DFT results

1. cubic boron monophosphide, interstitial Cr (Crᵢ), Δμ_i = 0 for all elements, relative to the elemental phases: r2SCAN with HSE06 band edges (remark: a lower state may be missing; not checked against measurements) defect formation enthalpy with the Fermi energy at midgap 4.11 eV, energetically most favorable charge state, Fermi level halfway between VBM and CBM 0.00 e
2. rhombohedral lithium metaniobate in R3c, N replacing O (N_{O}), under the most favourable growth conditions for the dopant, Δμ_N = -1.03 eV and Δμ_O = -3.54 eV relative to the elemental phases: r2SCAN with HSE06 band edges (remark: not checked against measurements) defect formation enthalpy with the Fermi energy at midgap 2.38 eV
3. zinc telluride (ZnTe) in F4̄3m, N replacing Te (N_{Te}), Δμ_i = 0 for all elements, relative to the elemental phases: HSE06 (remark: not checked against measurements) defect formation enthalpy with the Fermi energy at midgap 1.89 eV, energetically most favorable charge state, Fermi level halfway between VBM and CBM -1 e, charge-state -1 formation energy (E_F at the VB maximum) 3.06 eV
4. beta-moly disilicide, interstitial Ag (Agᵢ), Δμ_i = 0 for all elements, relative to the elemental phases: HSE06 (remark: an unsure finite-size correction; a lower state may be missing; not checked against measurements) defect formation enthalpy with the Fermi energy at midgap 7.53 eV, energetically most favorable charge state, Fermi level halfway between VBM and CBM 1 e, charge-state +1 formation energy (E_F at the VB maximum) 7.26 eV, charge-state -1 formation energy (E_F at the VB maximum) 8.20 eV
5. cubic strontium titanium trioxide, interstitial As (Asᵢ), dopant-favourable growth limit, μ_As − μ_As(elemental) = 0 eV: r2SCAN with HSE06 band edges (remark: a lower state may be missing; not checked against measurements) defect formation enthalpy with the Fermi energy at midgap 3.28 eV
6. zircon (ZrSiO₄), Y replacing Zr (Y_{Zr}), Δμ_i = 0 for all elements, relative to the elemental phases: r2SCAN with HSE06 band edges (remark: not checked against measurements) defect formation enthalpy with the Fermi energy at midgap 0.42 eV, energetically most favorable charge state, Fermi level halfway between VBM and CBM -1 e
7. β-Ga2O3 in C2/m, Fe on Ga's site, on the 4i site with 6 O neighbours at a mean 2.00 Å, with the pure elements as reservoirs: HSE06 (remark: a hybrid suits this metal reservoir poorly; not checked against measurements) defect formation enthalpy with the Fermi energy at midgap 0.61 eV, energetically most favorable charge state, Fermi level halfway between VBM and CBM 0.00 e, charge-state +2 formation energy (E_F at the VB maximum) -0.30 eV, charge-state +1 formation energy (E_F at the VB maximum) -0.04 eV, charge-state 0 formation energy (E_F at the VB maximum) 0.61 eV, charge-state -1 formation energy (E_F at the VB maximum) 4.37 eV
8. ScAl7N8 in Cm, interstitial O, an ordered alloy, with the pure elements as reservoirs: HSE06 (remark: a lower state may be missing; not checked against measurements) defect formation enthalpy with the Fermi energy at midgap 0.47 eV, energetically most favorable charge state, Fermi level halfway between VBM and CBM 0.00 e, charge-state +2 formation energy (E_F at the VB maximum) -0.67 eV, charge-state +1 formation energy (E_F at the VB maximum) -0.67 eV, charge-state 0 formation energy (E_F at the VB maximum) 0.47 eV, charge-state -2 formation energy (E_F at the VB maximum) 6.90 eV
9. alpha-trisilicon tetranitride in P31c, H replacing N (H_{N}), site 2a, first shell 3 × Si at 1.73 Å on average, μ_i = μ_i(elemental): r2SCAN with HSE06 band edges (remark: not checked against measurements) defect formation enthalpy with the Fermi energy at midgap 5.31 eV, energetically most favorable charge state, Fermi level halfway between VBM and CBM 0.00 e
10. cuprite (red copper oxide), Ti replacing Cu (Ti_{Cu}), Δμ_i = 0 for all elements, relative to the elemental phases: rev-vdW-DF2 with HSE06 band edges (remark: not checked against measurements) defect formation enthalpy with the Fermi energy at midgap -1.31 eV, energetically most favorable charge state, Fermi level halfway between VBM and CBM 1 e
11. YAl₃N₄ in Cm, P replacing N (P_{N}), ordered compound, not a random alloy, Wyckoff site 2a, 4 × Al at d_avg = 2.02 Å, Δμ_i = 0 for every element i (relative to the pure element): HSE06 (remark: not checked against measurements) defect formation enthalpy with the Fermi energy at midgap 0.51 eV, energetically most favorable charge state, Fermi level halfway between VBM and CBM 0.00 e, charge-state 0 formation energy (E_F at the VB maximum) 0.51 eV
12. GaAl₇N₈ in Cm, Sn replacing Ga (Sn_{Ga}), ordered compound, μ_i set to the pure elements: r2SCAN with HSE06 band edges (remark: not checked against measurements) defect formation enthalpy with the Fermi energy at midgap 2.21 eV, energetically most favorable charge state, Fermi level halfway between VBM and CBM 1 e
13. α-germanium, substitutional Pd impurity (Pd_{Ge}), Δμ_i = 0 for all elements, relative to the elemental phases: rev-vdW-DF2 with HSE06 band edges (remark: an unsure finite-size correction; not checked against measurements) defect formation enthalpy with the Fermi energy at midgap 0.54 eV, energetically most favorable charge state, Fermi level halfway between VBM and CBM 0.00 e
14. zinc-blende cadmium monosulfide, C replacing S (C_{S}), Δμ_i = 0 for all elements, relative to the elemental phases: r2SCAN with HSE06 band edges (remark: not checked against measurements) defect formation enthalpy with the Fermi energy at midgap 6.58 eV, energetically most favorable charge state, Fermi level halfway between VBM and CBM 0.00 e
15. low quartz (silicon(IV) oxide), interstitial Pt (Ptᵢ), Δμ_i = 0 for all elements, relative to the elemental phases: HSE06 (remark: a lower state may be missing; a hybrid suits this metal reservoir poorly; not checked against measurements) defect formation enthalpy with the Fermi energy at midgap 4.77 eV, energetically most favorable charge state, Fermi level halfway between VBM and CBM 0.00 e, charge-state +2 formation energy (E_F at the VB maximum) -0.49 eV, charge-state +1 formation energy (E_F at the VB maximum) 1.18 eV, charge-state 0 formation energy (E_F at the VB maximum) 4.77 eV, charge-state -2 formation energy (E_F at the VB maximum) 17.28 eV
16. cubic aluminum monophosphide, B replacing P (B_{P}), Δμ_i = 0 for all elements, relative to the elemental phases: r2SCAN with HSE06 band edges (remark: not checked against measurements) defect formation enthalpy with the Fermi energy at midgap 4.04 eV, energetically most favorable charge state, Fermi level halfway between VBM and CBM -1 e